Relaxed structures from a DFT study of interstitial H in amorphous SnO2

They can include metastable forms and reference structures, such as a clean host or a free molecule. Learned potentials proposed many of the starting structures, and made any amorphous part.

A periodic cell (1 H, 104 O and 52 Sn atoms, charge -1), relaxed in HSE06:
157
Lattice="12.5653 0 0 0 12.5653 0 0 0 12.5653" pbc="T T T"
O -0.001 0.905 0.102
O 7.097 5.644 0.081
Sn 4.495 8.261 0.128
O 6.434 8.687 0.137
Sn 4.67 12.056 0.073
Sn 8.194 2.169 0.37
Sn 1.054 7.129 0.551
Sn 12.562 10.113 0.65
Sn 2.009 1.355 0.684
O 1.813 3.409 0.808
O 3.928 10.126 0.768
O 9.739 0.692 0.884
Sn 10.323 4.621 0.943
O 8.229 10.851 0.956
O 12.206 5.659 1.097
O 3.908 1.428 1.304
Sn 7.915 8.819 1.527
O 8.506 3.789 1.598
O 11.585 3.246 1.673
O 1.204 8.886 1.729
O 7.089 1.248 1.762
Sn 11.479 1.203 1.787
O 5.363 11.97 1.93
O 2.148 5.941 2.023
O 5.333 5.024 2.076
Sn 7.353 5.367 2.139
Sn 0.743 4.38 2.158
O 9.566 6.067 2.152
O 4.137 7.915 2.165
O 11.891 11.308 2.226
O 0.954 1.266 2.415
Sn 7.394 11.942 2.413
O 9.78 8.984 2.498
O 2.243 11.444 2.459
Sn 3.054 9.658 2.59
O 7.211 7.285 2.748
Sn 4.99 1.148 2.945
Sn 3.955 6.099 3.033
O 7.01 9.998 3.028
Sn 10.396 7.296 3.493
O 9.136 11.963 3.472
O 12.306 6.92 3.577
Sn 10.596 10.611 3.57
O 11.185 1.352 3.69
Sn 1.617 0.086 3.858
O 0.963 3.848 3.985
O 5.544 2.57 4.13
O 7.735 5.01 4.15
O 3.356 0.963 4.248
O 10.57 4.289 4.242
O 2.262 8.703 4.222
O 6.411 12.491 4.176
O 4.251 10.239 4.317
O 8.319 2.154 4.377
O 5.217 6.012 4.729
O 2.768 6.068 4.714
O 10.99 9.097 4.784
Sn 9.721 0.813 4.886
Sn 6.255 10.209 4.874
Sn 1.096 7.213 5.015
O 9.06 7.385 4.966
Sn 7.134 6.676 5.061
O 1.129 11.081 5.086
O 10.995 11.801 5.268
Sn 8.949 3.879 5.356
Sn 12.124 4.005 5.354
Sn 6.642 1.615 5.516
O 1.049 1.089 5.613
O 8.23 10.264 5.67
O 6.359 8.373 5.757
Sn 2.717 9.96 5.808
O 0.076 5.859 6.083
Sn 3.159 1.515 6.269
O 10.16 2.324 6.29
Sn 9.621 8.921 6.31
Sn 4.09 5.659 6.379
O 8.278 0.489 6.467
O 1.281 8.562 6.522
O 6.076 11.288 6.51
Sn 0.027 12.145 6.491
O 7.342 3.302 6.556
O 3.246 3.452 6.635
O 5.097 1.14 6.657
O 9.738 5.127 6.661
O 2.931 12.114 6.767
O 6.944 5.984 7.017
O 0.208 3.421 7.067
O 3.989 9.81 7.249
O 2.453 5.962 7.423
O 11.097 7.874 7.352
O 4.6 7.322 7.602
O 8.52 7.827 7.602
Sn 7.796 11.303 7.598
O 9.639 10.336 7.72
O 11.244 0.319 7.779
O 12.492 10.661 7.796
Sn 4.589 11.632 7.839
O 4.98 4.764 7.935
Sn 6.496 7.85 7.921
Sn 0.641 5.134 7.993
Sn 9.525 1.516 8.059
Sn 9.904 6.387 8.165
Sn 0.183 8.682 8.303
Sn 6.958 4.168 8.389
O 3.168 1.558 8.527
O 6.676 9.809 8.617
Sn 3.73 3.46 8.76
O 6.236 12.369 8.814
O 8.947 12.349 8.938
O 8.015 2.405 9.046
O 11.375 5.179 8.956
O 0.723 6.891 8.979
Sn 10.843 11.278 9.005
O 5.604 2.788 9.197
Sn 3.005 7.089 9.168
O 1.992 9.029 9.183
O 1.848 4.095 9.291
O 8.818 4.997 9.306
O 10.746 2.304 9.464
O 3.451 11.369 9.631
O 0.816 0.36 9.66
O 11.458 9.501 9.797
O 9.683 7.362 10.017
O 6.906 7.734 10.049
O 6.571 5.217 10.147
Sn 2.747 0.561 10.206
Sn 6.504 1.293 10.178
Sn 10.45 4.074 10.361
Sn 12.13 1.396 10.723
Sn 6.662 9.642 10.722
O 10.826 12.358 10.734
O 4.564 9.137 10.823
Sn 2.613 9.864 10.84
O 8.71 10.178 10.816
O 3.832 3.999 10.887
Sn 8.152 6.415 11.034
O 4.721 0.884 11.075
O 12.316 3.431 11.123
O 2.007 2.042 11.313
Sn 1.739 4.018 11.334
Sn 10.336 8.735 11.324
O 7.997 0.721 11.483
O 0.961 10.591 11.604
O 6.171 11.318 11.598
Sn 5.565 4.572 11.712
O 9.954 5.508 11.745
O 1.723 5.894 11.716
O 6.585 2.857 11.882
H 3.494 6.117 11.914
O 9.813 3.027 12.044
Sn 9.276 11.772 11.999
O 2.53 8.219 12.113
O 4.425 6.251 12.226
O 2.724 12.304 12.178
O 12.03 8.217 12.441
O 8.874 7.907 12.485
O 10.694 10.371 12.512

A periodic cell (1 H, 104 O and 52 Sn atoms, charge -1), relaxed in r2SCAN:
157
Lattice="12.5653 0 0 0 12.5653 0 0 0 12.5653" pbc="T T T"
Sn 4.672 12.056 0.021
O 12.557 0.869 0.091
O 7.393 5.585 0.051
Sn 4.565 8.148 0.067
O 9.063 8.088 0.126
O 12.03 8.325 0.096
O 10.839 10.587 0.128
O 6.473 8.848 0.277
Sn 8.191 2.308 0.371
Sn 1.035 7.103 0.494
Sn 1.974 1.287 0.583
O 3.842 10.089 0.663
O 1.877 3.343 0.866
O 9.758 0.808 0.964
Sn 0.124 10.177 0.975
O 8.317 10.884 0.979
O 3.879 1.259 1.189
Sn 10.438 4.703 1.189
O 12.275 5.776 1.526
O 7.029 1.242 1.625
O 2.353 5.823 1.568
O 11.717 3.304 1.74
Sn 7.95 8.839 1.67
Sn 11.508 1.317 1.827
O 8.588 3.775 1.772
O 1.323 8.737 1.797
O 5.471 4.868 1.949
O 5.365 11.858 1.9
O 4.226 7.899 2.135
Sn 7.407 5.364 2.184
Sn 0.962 4.439 2.293
O 9.543 6.117 2.335
O 2.018 11.265 2.307
O 0.97 1.21 2.382
Sn 7.413 11.986 2.361
Sn 3.089 9.572 2.555
O 11.912 11.262 2.569
Sn 4.03 5.984 2.735
O 9.748 8.922 2.748
O 7.12 7.282 2.763
Sn 4.861 0.991 2.901
O 7.058 10.054 3.042
O 9.128 12.01 3.484
O 11.209 1.51 3.764
O 12.325 7.144 3.823
Sn 10.377 7.203 3.834
Sn 10.48 10.542 3.794
Sn 1.482 12.497 3.783
O 5.477 2.508 3.904
O 0.787 3.507 3.971
O 2.464 5.612 4.1
O 3.342 0.548 4.196
O 7.624 5.088 4.227
O 4.196 10.358 4.244
O 6.404 12.437 4.158
O 8.324 2.268 4.288
O 2.368 8.64 4.287
O 10.497 4.76 4.617
O 4.998 5.821 4.563
Sn 9.679 0.892 4.842
Sn 6.215 10.253 4.83
Sn 6.802 6.718 5.076
Sn 1.283 7.131 5.114
O 10.814 9.085 5.109
O 1.044 11.004 5.095
O 8.882 7.278 5.222
Sn 6.594 1.649 5.334
Sn 12.101 3.859 5.392
Sn 8.825 3.986 5.421
O 10.906 11.88 5.353
O 3.041 3.073 5.549
O 6.04 8.426 5.54
O 1.139 0.961 5.659
Sn 2.749 10.037 5.747
O 8.171 10.277 5.724
Sn 3.623 4.918 5.812
O 0.2 5.709 6.108
Sn 3.267 1.245 6.236
O 10.129 2.457 6.23
O 8.228 0.574 6.35
O 7.092 3.357 6.308
O 2.967 6.771 6.35
Sn 9.366 8.815 6.533
Sn 12.537 12.15 6.516
O 5.191 1.231 6.613
O 5.955 11.182 6.577
O 1.287 8.681 6.657
O 3.164 11.795 6.864
O 6.516 6.093 7.019
O 12.517 3.272 7.191
H 2.245 4.677 7.2
O 8.974 4.856 7.29
O 3.897 9.343 7.259
O 4.662 4.46 7.498
O 10.967 7.778 7.507
Sn 7.767 11.495 7.512
O 12.245 10.633 7.732
O 11.27 0.427 7.829
O 8.338 7.689 7.932
O 9.385 10.266 7.936
Sn 0.65 4.973 8.023
Sn 9.64 1.724 8.087
Sn 6.832 4.177 8.097
Sn 2.879 7.77 8.107
Sn 4.758 10.994 8.161
O 3.086 1.688 8.369
Sn 9.81 6.343 8.449
Sn 0.043 8.717 8.363
O 1.063 6.887 8.59
Sn 6.363 7.41 8.605
O 6.333 9.643 8.813
O 6.313 12.301 8.834
O 8.962 12.533 8.849
O 7.986 2.531 8.871
Sn 3.733 3.519 8.952
O 11.456 5.254 9.028
O 4.448 7.108 9.009
Sn 10.713 11.342 9.015
O 5.605 2.84 9.164
O 1.865 9.145 9.295
O 1.849 4.107 9.421
O 0.882 0.314 9.597
O 10.77 2.433 9.57
O 6.41 5.407 9.654
O 3.466 11.278 9.67
O 8.959 5.138 9.926
O 11.526 9.646 9.869
Sn 2.826 0.577 10.075
Sn 6.585 1.357 10.128
O 9.956 7.531 10.206
O 7.14 7.742 10.484
Sn 10.67 4.193 10.62
Sn 12.216 1.395 10.674
O 10.842 12.43 10.719
O 4.751 0.91 10.948
O 3.902 4.079 10.929
O 4.62 9.234 10.902
Sn 6.752 9.706 10.907
O 8.836 10.311 10.867
Sn 2.607 9.836 11.059
O 2.087 2.066 11.248
O 12.426 3.356 11.232
O 8.118 0.865 11.44
Sn 8.608 6.575 11.39
Sn 1.841 4.11 11.474
Sn 5.737 4.806 11.522
Sn 10.508 8.972 11.495
O 0.996 5.839 11.553
O 6.29 11.469 11.629
O 6.673 3.014 11.724
O 0.93 10.526 11.795
O 10.42 5.701 12.041
O 2.566 8.045 12.041
O 2.737 12.25 12.013
Sn 9.362 11.901 12.093
O 9.852 3.197 12.196
O 4.685 6.246 12.289

A periodic cell (1 H, 104 O and 52 Sn atoms, charge -1), relaxed in HSE06:
157
Lattice="12.5653 0 0 0 12.5653 0 0 0 12.5653" pbc="T T T"
O 7.391 5.591 0.047
Sn 4.672 12.033 0.017
O 0.001 0.894 0.071
Sn 4.556 8.146 0.096
O 9.066 8.093 0.124
O 12.036 8.314 0.066
O 10.84 10.58 0.089
Sn 8.195 2.314 0.346
O 6.47 8.837 0.273
Sn 1.04 7.092 0.504
Sn 1.978 1.278 0.573
O 3.859 10.078 0.714
O 1.867 3.33 0.845
O 9.787 0.802 0.915
Sn 0.097 10.131 0.966
O 8.323 10.892 0.979
O 3.858 1.235 1.212
Sn 10.425 4.717 1.199
O 12.273 5.783 1.526
O 7.096 1.247 1.622
O 2.344 5.811 1.615
O 11.705 3.314 1.719
O 8.58 3.805 1.74
Sn 7.946 8.849 1.661
Sn 11.507 1.332 1.793
O 1.311 8.725 1.8
O 5.395 11.891 1.871
O 5.469 4.91 1.984
Sn 0.943 4.422 2.241
Sn 7.403 5.378 2.19
O 4.2 7.884 2.153
O 0.957 1.173 2.363
O 9.564 6.112 2.366
O 2.03 11.255 2.354
Sn 7.423 11.995 2.357
Sn 3.073 9.564 2.568
O 11.905 11.181 2.554
O 7.15 7.29 2.739
Sn 4.021 5.987 2.78
O 9.733 8.934 2.75
Sn 4.845 0.966 2.911
O 7.057 10.068 3.032
O 9.125 12.01 3.486
O 11.187 1.481 3.714
Sn 10.362 7.247 3.835
Sn 10.471 10.551 3.79
Sn 1.495 12.504 3.792
O 5.481 2.489 3.873
O 0.788 3.549 3.94
O 12.299 7.149 3.873
O 2.484 5.646 4.15
O 6.392 12.44 4.139
O 3.338 0.564 4.207
O 7.644 5.102 4.236
O 8.332 2.29 4.291
O 2.356 8.659 4.301
O 4.199 10.346 4.253
O 10.501 4.731 4.648
O 5.005 5.806 4.596
Sn 9.676 0.905 4.826
Sn 6.216 10.244 4.819
Sn 6.807 6.699 5.106
Sn 1.29 7.153 5.123
O 10.774 9.106 5.11
O 1.057 11.021 5.107
O 8.884 7.281 5.23
Sn 6.599 1.66 5.307
O 10.908 11.9 5.336
Sn 12.15 3.941 5.38
Sn 8.833 3.981 5.44
O 6.047 8.413 5.492
O 3.04 3.084 5.608
O 1.147 0.947 5.666
O 8.159 10.263 5.724
Sn 3.619 4.933 5.837
Sn 2.755 10.053 5.751
O 0.222 5.745 6.125
Sn 3.278 1.246 6.247
O 10.092 2.426 6.249
O 8.196 0.555 6.283
O 7.091 3.36 6.304
O 2.959 6.778 6.376
Sn 9.348 8.813 6.543
Sn 12.525 12.152 6.502
O 5.201 1.226 6.575
O 5.96 11.139 6.583
O 1.283 8.69 6.661
O 3.192 11.8 6.859
O 6.519 6.096 7.04
O 12.488 3.321 7.17
H 2.233 4.695 7.217
O 8.964 4.863 7.3
O 3.873 9.352 7.265
O 4.655 4.466 7.514
O 10.95 7.787 7.522
Sn 7.768 11.521 7.466
O 12.237 10.637 7.72
O 11.292 0.428 7.837
O 8.332 7.684 7.939
O 9.362 10.278 7.927
Sn 0.649 4.988 8.04
Sn 9.658 1.736 8.097
Sn 6.833 4.167 8.094
Sn 2.873 7.777 8.113
Sn 4.767 10.976 8.168
Sn 0.036 8.723 8.35
O 3.11 1.68 8.383
Sn 9.803 6.344 8.459
O 1.054 6.901 8.591
Sn 6.359 7.396 8.628
O 6.285 9.605 8.847
O 6.326 12.285 8.819
O 8.971 12.545 8.792
O 7.986 2.523 8.855
Sn 3.742 3.51 8.954
O 11.451 5.257 9.035
O 4.444 7.125 9.002
Sn 10.705 11.342 8.99
O 5.612 2.83 9.153
O 1.853 9.135 9.303
O 1.862 4.106 9.411
O 0.9 0.334 9.623
O 10.767 2.436 9.579
O 6.419 5.395 9.647
O 3.466 11.271 9.662
O 11.507 9.647 9.846
O 8.975 5.144 9.941
Sn 2.843 0.568 10.082
Sn 6.585 1.348 10.11
O 9.954 7.522 10.216
O 7.149 7.731 10.488
Sn 10.679 4.195 10.628
Sn 12.201 1.384 10.664
O 10.823 12.426 10.692
O 4.771 0.885 10.943
O 3.914 4.093 10.911
O 4.591 9.237 10.943
Sn 6.739 9.685 10.911
O 8.815 10.303 10.872
Sn 2.598 9.813 11.055
O 12.441 3.341 11.197
O 2.141 2.064 11.255
O 8.103 0.857 11.425
Sn 8.613 6.574 11.401
Sn 1.855 4.088 11.455
Sn 5.746 4.816 11.51
Sn 10.499 8.972 11.479
O 1.029 5.811 11.589
O 6.274 11.437 11.628
O 6.676 3.026 11.717
O 0.961 10.523 11.833
O 10.415 5.69 12.05
O 2.755 12.246 12.013
O 2.562 8.046 12.069
Sn 9.353 11.892 12.078
O 9.854 3.2 12.192
O 4.709 6.259 12.274

A periodic cell (1 H, 104 O and 52 Sn atoms, charge -1), relaxed in r2SCAN:
157
Lattice="12.5653 0 0 0 12.5653 0 0 0 12.5653" pbc="T T T"
O 7.493 5.591 0.011
Sn 4.589 8.127 0.108
O 12.012 8.324 0.106
O 9.076 8.084 0.16
O 10.792 10.595 0.173
Sn 8.296 2.332 0.327
O 6.483 8.887 0.267
O 3.734 10.263 0.427
Sn 1.071 7.172 0.476
Sn 2.037 1.498 0.562
O 1.967 3.562 0.834
Sn 0.066 10.186 0.881
O 9.792 0.744 0.992
O 8.274 10.894 0.97
Sn 10.74 4.828 1.294
O 3.872 1.234 1.388
O 7.145 1.233 1.512
O 12.56 5.786 1.647
O 2.523 6.164 1.554
Sn 11.525 1.435 1.68
O 8.916 3.807 1.666
O 6.06 4.275 1.661
Sn 7.931 8.877 1.674
O 11.836 3.334 1.762
O 1.321 8.899 1.782
O 5.394 11.741 1.83
H 3.183 6.753 2.011
Sn 7.68 5.339 2.101
O 4.207 8.103 2.089
O 0.953 1.179 2.234
O 9.721 6.175 2.382
Sn 7.389 12.035 2.353
Sn 1.47 4.658 2.522
Sn 3.09 9.651 2.528
O 12.112 11.179 2.639
O 2.439 11.54 2.615
O 7.206 7.209 2.704
O 9.781 8.995 2.723
Sn 4.556 3.842 2.841
O 7.078 10.058 3.076
Sn 4.406 0.312 3.164
O 9.099 11.964 3.511
O 11.373 1.131 3.674
O 5.311 2.134 3.715
Sn 1.098 0.039 3.807
Sn 10.537 10.586 3.78
O 0.852 3.352 3.866
O 12.316 7.219 3.921
Sn 10.384 7.348 3.873
O 6.319 12.373 4.149
O 8.343 2.207 4.228
O 7.785 5.038 4.159
O 2.259 5.683 4.194
O 2.388 8.78 4.332
O 4.222 10.606 4.28
O 2.933 0.802 4.387
O 5.133 5.285 4.457
O 10.676 4.569 4.687
Sn 9.704 0.854 4.819
Sn 6.768 6.599 4.949
Sn 6.187 10.15 4.856
O 10.765 9.124 5.122
Sn 1.303 7.229 5.156
O 8.86 7.277 5.217
O 0.953 11.101 5.172
Sn 6.562 1.582 5.275
O 5.835 8.261 5.302
Sn 12.397 3.828 5.426
Sn 8.936 3.916 5.41
O 10.84 11.831 5.438
Sn 3.619 4.984 5.717
O 0.881 1.082 5.808
Sn 2.712 10.196 5.75
O 8.028 10.152 5.818
O 2.555 3.359 6.113
O 10.122 2.325 6.238
O 7.121 3.307 6.212
O 0.341 5.694 6.195
O 8.142 0.497 6.306
Sn 3.018 1.393 6.36
O 4.987 1.425 6.422
O 2.913 6.69 6.463
O 5.852 11.223 6.533
Sn 9.343 8.791 6.556
Sn 12.456 12.153 6.643
O 1.3 8.727 6.699
O 6.535 6.082 6.939
O 3.05 11.897 6.948
O 3.873 9.426 7.235
O 12.478 3.346 7.312
O 8.963 4.822 7.28
O 4.638 4.508 7.414
O 10.949 7.766 7.522
Sn 7.653 11.433 7.544
O 12.166 10.604 7.791
O 11.175 0.367 7.943
O 9.341 10.244 7.933
Sn 6.837 4.165 8
O 8.309 7.671 7.951
Sn 9.56 1.652 8.078
Sn 0.509 5.068 8.122
Sn 2.872 7.859 8.125
Sn 4.699 11.086 8.169
O 3.076 1.751 8.436
Sn 9.759 6.332 8.449
Sn 0.027 8.738 8.423
O 1.041 6.949 8.634
Sn 6.365 7.325 8.61
O 6.192 12.449 8.738
O 7.966 2.541 8.833
O 6.377 9.79 8.774
Sn 3.801 3.58 8.92
O 8.836 12.487 8.87
O 4.448 7.131 8.955
O 5.622 2.847 9.082
O 11.385 5.331 9.104
Sn 10.587 11.287 9.088
O 1.998 4.4 9.239
O 1.88 9.203 9.332
O 10.729 2.46 9.471
O 0.877 0.414 9.555
O 6.41 5.399 9.585
O 3.498 11.337 9.765
O 8.938 5.144 9.948
O 11.516 9.645 9.931
Sn 2.791 0.643 10.118
Sn 6.592 1.388 10.121
O 9.979 7.531 10.219
O 7.162 7.764 10.456
Sn 12.13 1.441 10.596
Sn 10.626 4.158 10.63
O 10.81 12.425 10.736
O 3.949 4.191 10.871
O 4.672 9.123 10.865
Sn 6.7 9.717 10.886
O 8.861 10.317 10.854
O 4.758 1.021 10.986
O 12.512 3.443 10.969
Sn 2.678 9.876 11.121
O 2.199 2.246 11.21
O 8.13 0.863 11.399
Sn 1.867 4.232 11.38
Sn 8.642 6.601 11.384
Sn 5.812 4.799 11.549
O 0.97 5.921 11.524
Sn 10.466 8.984 11.518
O 6.249 11.51 11.539
O 6.795 3.038 11.613
O 0.95 10.585 11.769
O 2.594 8.058 12.024
O 2.69 12.446 12.038
O 10.034 2.922 12.063
O 10.442 5.627 12.083
Sn 9.315 11.921 12.1
O 4.818 6.222 12.387
O 0.038 1.042 12.532
Sn 4.664 12.164 12.556

A periodic cell (1 H, 104 O and 52 Sn atoms, charge -1), relaxed in HSE06:
157
Lattice="12.5653 0 0 0 12.5653 0 0 0 12.5653" pbc="T T T"
O 0.062 1.037 0.041
O 7.493 5.614 0.01
Sn 4.593 8.111 0.081
O 12.053 8.371 0.061
O 10.839 10.616 0.147
O 9.098 8.11 0.157
O 6.488 8.866 0.243
Sn 8.307 2.331 0.31
O 3.783 10.206 0.317
Sn 1.057 7.175 0.469
Sn 2.019 1.597 0.656
O 1.912 3.648 0.823
Sn 0.122 10.221 0.892
O 9.814 0.732 0.953
O 8.269 10.906 0.969
Sn 10.775 4.87 1.367
O 7.22 1.313 1.61
O 11.832 3.314 1.563
O 8.933 3.849 1.606
O 2.521 6.226 1.563
Sn 11.502 1.433 1.739
O 3.732 1.783 1.672
O 6.053 4.32 1.664
O 0.011 5.818 1.688
Sn 7.908 8.889 1.661
O 5.332 11.998 1.698
O 1.308 8.857 1.775
H 3.204 6.815 1.98
Sn 7.683 5.353 2.097
O 4.214 8.106 2.059
O 0.913 1.135 2.336
Sn 7.37 12.058 2.322
O 9.725 6.191 2.415
Sn 1.528 4.718 2.536
O 2.306 11.361 2.455
Sn 3.056 9.552 2.628
O 12.059 11.182 2.633
O 7.232 7.227 2.675
O 9.711 9.018 2.743
Sn 4.498 3.971 2.785
O 6.954 10.113 3.014
Sn 4.574 0.68 3.061
O 9.046 11.971 3.511
O 11.158 1.399 3.675
O 5.318 2.388 3.833
O 0.742 3.439 3.795
Sn 10.492 10.61 3.757
Sn 1.306 12.463 3.78
Sn 10.338 7.392 3.892
O 12.252 7.226 3.991
O 6.254 12.493 4.066
O 7.767 5.061 4.166
O 2.232 5.676 4.247
O 8.276 2.273 4.273
O 4.182 10.422 4.309
O 3.116 0.582 4.386
O 2.345 8.695 4.378
O 5.103 5.36 4.495
O 10.604 4.586 4.699
Sn 9.627 0.893 4.799
Sn 6.153 10.116 4.84
Sn 6.746 6.567 5.003
O 10.701 9.168 5.117
Sn 1.253 7.188 5.197
O 8.841 7.281 5.238
O 1.001 11.018 5.158
Sn 6.556 1.644 5.305
O 5.868 8.244 5.316
O 10.855 11.896 5.345
Sn 8.893 3.939 5.446
Sn 12.326 3.874 5.37
O 0.995 0.963 5.732
Sn 3.621 4.942 5.739
Sn 2.733 10.113 5.798
O 8.012 10.151 5.78
O 2.656 3.243 5.981
O 8.082 0.476 6.218
O 0.26 5.696 6.212
O 10.046 2.33 6.266
O 7.097 3.346 6.265
Sn 3.076 1.307 6.362
O 5.029 1.358 6.463
O 2.84 6.596 6.525
O 5.843 11.159 6.532
Sn 9.309 8.793 6.564
Sn 12.446 12.121 6.551
O 1.297 8.684 6.721
O 6.526 6.076 6.985
O 3.094 11.826 6.983
O 12.536 3.322 7.217
O 8.947 4.843 7.309
O 3.856 9.361 7.294
O 4.614 4.472 7.436
O 10.925 7.784 7.533
Sn 7.663 11.471 7.468
O 12.168 10.595 7.738
O 11.23 0.362 7.893
O 9.318 10.276 7.904
O 8.309 7.668 7.963
Sn 9.639 1.69 8.118
Sn 6.853 4.167 8.051
Sn 0.495 5.03 8.107
Sn 2.851 7.782 8.158
Sn 4.715 11.018 8.202
Sn 0.015 8.73 8.403
O 3.088 1.705 8.469
Sn 9.76 6.344 8.473
O 1 6.924 8.637
Sn 6.351 7.329 8.622
O 6.235 12.364 8.741
O 7.997 2.526 8.848
O 6.338 9.665 8.764
O 8.876 12.519 8.786
Sn 3.803 3.536 8.935
O 4.441 7.066 8.947
Sn 10.611 11.307 9.037
O 5.638 2.821 9.086
O 11.373 5.287 9.075
O 1.983 4.363 9.219
O 1.87 9.162 9.324
O 10.842 2.48 9.441
O 6.42 5.384 9.607
O 0.892 0.416 9.692
O 3.525 11.331 9.848
O 11.516 9.668 9.892
O 8.971 5.158 9.974
Sn 6.625 1.373 10.097
Sn 2.793 0.65 10.207
O 10.033 7.514 10.25
O 7.22 7.707 10.447
Sn 10.647 4.153 10.647
Sn 12.125 1.443 10.689
O 10.786 12.444 10.696
O 3.951 4.202 10.85
O 4.699 9.046 10.823
Sn 6.744 9.62 10.845
O 8.89 10.301 10.85
O 4.815 0.937 10.965
O 12.519 3.439 11.006
Sn 2.675 9.797 11.088
O 2.233 2.271 11.268
O 8.073 0.813 11.433
Sn 1.863 4.244 11.37
Sn 8.699 6.59 11.423
Sn 5.826 4.798 11.548
O 0.969 5.925 11.525
Sn 10.492 9.01 11.506
O 6.336 11.408 11.456
O 6.791 3.035 11.622
O 1.045 10.636 11.807
O 9.978 2.822 11.922
O 2.597 8.024 12.015
O 10.449 5.578 12.125
Sn 9.333 11.908 12.089
O 2.799 0.011 12.219
O 4.824 6.207 12.387
Sn 4.712 11.955 12.378

A periodic cell (104 O and 52 Sn atoms), relaxed in r2SCAN:
156
Lattice="12.5653 0 0 0 12.5653 0 0 0 12.5653" pbc="T T T"
O 0.053 1.13 0.023
Sn 4.569 8.114 0.129
O 9.08 8.113 0.112
O 6.508 8.849 0.192
O 10.794 10.626 0.156
Sn 8.271 2.369 0.294
O 3.741 10.287 0.302
Sn 1.035 7.18 0.438
Sn 2.043 1.725 0.688
Sn 0.116 10.317 0.751
O 9.786 0.81 0.943
O 1.925 3.745 0.887
O 8.251 10.96 0.933
Sn 10.582 4.747 1.164
O 7.123 1.324 1.523
O 5.967 4.286 1.485
O 12.292 5.84 1.502
O 2.322 6.325 1.645
Sn 7.926 8.931 1.612
Sn 11.51 1.438 1.73
O 8.756 3.813 1.693
O 1.278 9.046 1.751
O 5.338 11.965 1.75
O 3.731 1.827 1.884
O 11.684 3.351 1.893
Sn 7.582 5.395 2.061
O 4.422 8.359 2.101
O 0.94 1.237 2.287
O 9.628 6.146 2.324
Sn 7.376 12.103 2.331
Sn 1.23 4.915 2.502
Sn 3.039 9.633 2.513
O 9.792 9.016 2.643
O 12.131 11.293 2.565
O 2.524 11.605 2.639
Sn 4.822 3.32 2.676
O 7.199 7.266 2.71
O 7.044 10.097 2.99
Sn 4.309 0.118 3.301
O 9.122 11.98 3.45
O 11.388 1.129 3.736
Sn 10.468 7.34 3.701
Sn 10.577 10.607 3.685
Sn 1.067 0.086 3.838
O 5.377 1.855 3.818
O 0.852 3.482 3.841
O 12.389 7.08 3.836
O 4.78 4.636 4.136
O 7.607 5.048 4.141
O 8.293 2.141 4.24
O 2.243 5.659 4.204
O 6.381 12.255 4.173
O 2.416 8.8 4.321
O 4.227 10.696 4.324
O 2.885 0.823 4.479
O 10.57 4.568 4.654
Sn 9.687 0.823 4.833
Sn 6.233 10.193 4.826
Sn 7.019 6.805 4.921
O 10.873 9.11 4.991
Sn 1.348 7.216 5.13
O 9.005 7.297 5.136
O 0.95 11.095 5.14
O 5.825 8.296 5.204
Sn 6.56 1.428 5.417
Sn 8.844 3.877 5.355
Sn 12.301 3.855 5.375
O 10.798 11.775 5.428
Sn 3.531 4.859 5.632
O 0.829 1.065 5.849
O 8.064 10.104 5.793
Sn 2.701 10.197 5.766
O 10.063 2.307 6.241
O 7.064 3.244 6.184
O 0.311 5.71 6.155
O 8.151 0.414 6.332
O 2.47 3.318 6.293
O 2.957 6.641 6.413
O 4.93 1.336 6.487
Sn 2.948 1.356 6.455
Sn 9.482 8.835 6.484
O 5.883 11.213 6.545
Sn 12.411 12.108 6.615
O 1.333 8.715 6.665
O 6.487 6.123 6.774
O 3.001 11.87 7.008
O 8.875 4.833 7.218
O 3.902 9.442 7.229
O 12.356 3.372 7.264
O 4.654 4.495 7.312
O 10.986 7.77 7.478
Sn 7.664 11.353 7.595
O 8.319 7.676 7.793
O 12.172 10.573 7.772
Sn 6.826 4.157 7.935
O 9.398 10.232 7.911
O 11.208 0.358 7.97
Sn 9.589 1.634 8.101
Sn 0.505 5.06 8.06
Sn 2.906 7.829 8.058
Sn 4.682 11.144 8.168
Sn 9.737 6.347 8.387
Sn 0.057 8.72 8.413
O 3.094 1.716 8.523
Sn 6.382 7.327 8.488
O 1.072 6.939 8.583
O 6.419 9.807 8.729
O 6.2 12.462 8.734
O 7.963 2.525 8.783
Sn 3.778 3.595 8.827
O 4.483 7.133 8.907
O 8.854 12.463 8.882
O 5.61 2.874 9.048
O 11.376 5.361 9.031
Sn 10.607 11.278 9.116
O 1.968 4.379 9.194
O 1.924 9.201 9.263
O 10.698 2.453 9.541
O 6.425 5.42 9.473
O 0.93 0.45 9.67
O 8.935 5.157 9.889
O 11.585 9.653 9.933
O 3.555 11.398 9.877
Sn 6.614 1.434 10.073
O 9.954 7.58 10.136
Sn 2.814 0.707 10.277
O 7.189 7.734 10.346
Sn 12.154 1.477 10.648
Sn 10.651 4.223 10.579
O 10.84 12.453 10.747
O 3.948 4.24 10.774
O 4.701 9.081 10.829
Sn 6.721 9.643 10.822
O 8.93 10.335 10.8
O 4.832 1.012 11.028
O 12.511 3.491 10.977
Sn 2.699 9.823 11.043
O 2.224 2.349 11.295
Sn 8.65 6.62 11.331
O 8.149 0.918 11.376
Sn 1.881 4.333 11.353
Sn 5.8 4.844 11.449
O 0.944 6 11.407
O 6.807 3.091 11.544
Sn 10.479 8.993 11.483
O 6.388 11.461 11.461
O 1.081 10.778 11.695
O 10.427 5.719 12.002
O 2.588 8.082 12.028
O 10.011 3.137 12.144
Sn 9.318 11.948 12.068
O 2.837 0.123 12.332
O 4.777 6.223 12.326
Sn 4.755 11.996 12.402
O 7.462 5.649 12.54
O 12.094 8.436 12.557
